Simulation summary

- rhombohedral Mg5SSe3Te in R-3m, No. 166: r²SCAN density 4.10 g/cm³, energy above competing phases 55 meV/atom, cohesive energy 3.51 eV/atom
- orthorhombic carborundum in Pbca, No. 61: r²SCAN density 3.16 g/cm³, energy above competing phases 57 meV/atom, cohesive energy 6.38 eV/atom; vs experimental value: SiC (6H, P63mc): density 3.22 g/cm³ (ceramic, commercial pressure-densified, proprietary additives); SiC (phase not stated): cohesive energy 1230 kJ/mol, or 6.374 eV per atom (enthalpy of atomization)
- trigonal In9Ni13 in P-3m1, No. 164: r²SCAN density 9.34 g/cm³, energy above competing phases 63 meV/atom, cohesive energy 3.85 eV/atom, states at Fermi level 0.41 per eV per atom
- Ti2TaMoC4 in I-4m2: r²SCAN density 8.40 g/cm³, energy above competing phases 58 meV/atom, cohesive energy 7.39 eV/atom, states at Fermi level 0.29 per eV per atom
- triclinic AuLa7Ni8O32 in P1, No. 1: r2SCAN+U density 5.73 g/cm³, energy above competing phases 213 meV/atom
- TaW8 in I4/mmm: revTPSS density 19.25 g/cm³, states at Fermi level 0.36 per eV per atom
- monoclinic AlLiSb2Se2Sr3 in P2/m, No. 10: r2SCAN+rVV10 density 4.47 g/cm³, energy above competing phases 5 meV/atom, cohesive energy 3.96 eV/atom
- hexagonal InNTi2 in P6_3/mmc, No. 194: r²SCAN density 6.52 g/cm³, energy above competing phases -52 meV/atom, cohesive energy 5.35 eV/atom, states at Fermi level 0.54 per eV per atom; vs experimental value: density 6.54 g/cm³ (hexagonal, X-ray density)
- Li6AcSb3 in Immm: r2SCAN+rVV10 density 4.27 g/cm³, energy above competing phases 142 meV/atom, cohesive energy 2.95 eV/atom
- calcite-type indium(III) borate: r²SCAN density 5.50 g/cm³, energy above competing phases -90 meV/atom, cohesive energy 5.68 eV/atom
- cubic Al6Cu10Te16Ti in I-43m, No. 217: r2SCAN+rVV10 density 5.57 g/cm³, energy above competing phases 2 meV/atom, cohesive energy 3.66 eV/atom
- Cu2Pa4O11 in C2/c: r²SCAN density 7.52 g/cm³, energy above competing phases 67 meV/atom, cohesive energy 6.99 eV/atom
- orthorhombic CuLaSrTe3 in Pnma, No. 62: r²SCAN density 5.77 g/cm³, energy above competing phases 19 meV/atom, cohesive energy 4.21 eV/atom
- Mn3GaC in Cmcm: r²SCAN density 6.95 g/cm³, energy above competing phases -26 meV/atom, cohesive energy 4.21 eV/atom, states at Fermi level 0.47 per eV per atom
- tetragonal S2Ta9Ti2 in I4/mmm, No. 139: r²SCAN density 12.94 g/cm³, energy above competing phases 42 meV/atom, cohesive energy 7.16 eV/atom, states at Fermi level 0.92 per eV per atom
- tetragonal actinium sesquioxide in I-42d, No. 122: r²SCAN density 8.01 g/cm³, energy above competing phases 80 meV/atom, cohesive energy 6.63 eV/atom; vs experimental value: Ac2O3 (P-3m1): density 9.19 g/cm³ (printed as specific gravity)
- monoclinic MoO7Sn2 in P2_1/c, No. 14: r2SCAN+rVV10 density 6.15 g/cm³, cohesive energy 5.27 eV/atom
- rhombohedral AlNi4Si3 in R3, No. 146: r²SCAN density 6.38 g/cm³, energy above competing phases 40 meV/atom, states at Fermi level 0.24 per eV per atom
- triclinic AgGe20O36 in P-1, No. 2: r²SCAN density 5.96 g/cm³, energy above competing phases 43 meV/atom, cohesive energy 4.88 eV/atom, states at Fermi level 0.03 per eV per atom
- tetragonal Al5BiMn4 in P4/nmm, No. 129: r²SCAN density 5.68 g/cm³, cohesive energy 3.55 eV/atom, states at Fermi level 0.346 per eV per atom
- rhombohedral In2Se2Sr in R-3m, No. 166: r2SCAN+rVV10 density 5.43 g/cm³, energy above competing phases 63 meV/atom, cohesive energy 3.68 eV/atom
- hexagonal Ir2Si in P6_3/mmc, No. 194, no spin: r²SCAN density 16.81 g/cm³, cohesive energy 6.62 eV/atom, states at Fermi level 0.506 per eV per atom; vs experimental value: Ir2Si (Pnma): density 17.066 g/cm³ (X-ray)
- rhombohedral Mg5Ni2Sb2Te4Zn in R3m, No. 160: r²SCAN density 5.52 g/cm³, energy above competing phases 78 meV/atom, cohesive energy 3.07 eV/atom, states at Fermi level 0.19 per eV per atom
- trigonal Ca5O13V3 in P-3, No. 147: r2SCAN+U density 3.27 g/cm³
- GdZn7Ni12O31F in Cm: r2SCAN+U density 5.89 g/cm³, energy above competing phases 115 meV/atom
- orthorhombic NiO4Sr2 in Pbam, No. 55: r²SCAN density 5.33 g/cm³, energy above competing phases 221 meV/atom, cohesive energy 4.82 eV/atom
- rhombohedral Cu21IrMg14Rh6 in R-3, No. 148: r²SCAN density 6.80 g/cm³, energy above competing phases 12 meV/atom, cohesive energy 3.68 eV/atom, states at Fermi level 0.41 per eV per atom
- tetragonal Ga3Mg in I-42d, No. 122: r2SCAN+rVV10 density 5.07 g/cm³, energy above competing phases 181 meV/atom, cohesive energy 2.67 eV/atom, states at Fermi level 0.41 per eV per atom
- LiBiO3 in R3c: r²SCAN density 7.58 g/cm³, energy above competing phases 9 meV/atom, cohesive energy 3.81 eV/atom
- NaCo4Si2 in P4/nmm: r²SCAN density 5.51 g/cm³, energy above competing phases 99 meV/atom, cohesive energy 4.36 eV/atom, states at Fermi level 0.50 per eV per atom
- trigonal MnO6TeZn in P-31c, No. 163: r2SCAN+U density 5.92 g/cm³, energy above competing phases -12 meV/atom
- ScTi4N4 in C2/m: GGA-PBEsol density 5.05 g/cm³, energy above competing phases 20 meV/atom, states at Fermi level 0.44 per eV per atom